| Compound | System | Method | Remark | Result |
|---|---|---|---|---|
| AlCl/Al3Ta(110) (Al-terminated) | - | r²SCAN+rVV10//rev-vdW-DF2 | the same calculation in rev-vdW-DF2 missed its lab check; some starts fell apart, so it may be short-lived | E_ads (negative if bound) -1.86 eV; formation energy E_f with respect to solid aluminum and gaseous HCl and H2 -1.09 eV |
| SiH2(NEt2)2 adsorbed on bare NiSi(010), in the setting Pnma, whose b is the shortest axis | intact molecule, surface coverage 0.44 nm^-2 | r²SCAN+rVV10 | not checked against measurements; the thin slab distorts; the surface is metastable, as it has a lower form | adsorption energy E_ads (negative = exothermic) -2.60 eV |
| PhSH adsorbed on bare Co(0001) | intact molecule, surface coverage 1.19 nm^-2 | r²SCAN+rVV10 | this method missed its lab check; at best metastable, as a reacted form is lower in r2SCAN+rVV10 | adsorption energy E_ads (negative = exothermic) -2.21 eV |
| SiF2 on the Si-terminated (021) facet of TiSi2 in the C49 structure (axis convention a < c < b) | - | rev-vdW-DF2 | this method missed its lab check | E_ads (negative if bound) -1.91 eV; E_f [HF(g)/SiH4(g)/H2(g) reference] -3.01 eV |
| HexSH adsorbed on Si(100)-(2×1), with one Cl on each dimer atom | intact molecule, surface coverage 0.85 nm^-2 | RPBE-D3//r²SCAN+rVV10 | not checked against measurements | adsorption energy E_ads (negative = exothermic) -0.44 eV |
| atomic Cl adsorbed on bare α-quartz SiO2(0001), closed by siloxane bridges | adsorbate surface density 0.70 × 10¹⁸ m⁻² | r²SCAN+rVV10 | not checked against measurements | adsorption energy E_ads (negative = exothermic) -0.22 eV; adsorption energy relative to ½ Cl2 1.09 eV |
| AlMe3 adsorbed on hydroxylated bixbyite In2O3(111), with 3.4 bridging OH per nm² | intact molecule, surface coverage 0.56 nm^-2 | ωB97M-V//r²SCAN+rVV10 | not checked against measurements; counts from the monomer, though the vapour can be largely dimers; at best metastable, as a reacted form is lower in r2SCAN+rVV10 | adsorption energy E_ads (negative = exothermic) -2.20 eV |
| CH3CCH_ads on iridium (111) | - | optB88-vdW//rev-vdW-DF2 | the same calculation in rev-vdW-DF2 missed its lab check | E_ads (negative if bound) -2.91 eV; E_f (vs. CH4(g), H2(g)) 1.86 eV |